Simulation summary

When monoclinic Li2YScS4 (P2/m) (same cell size and shape as Li2YScSe4) is calculated with PBE0, the calculated smallest valence-to-conduction band gap at the same k-point is 3.732 eV.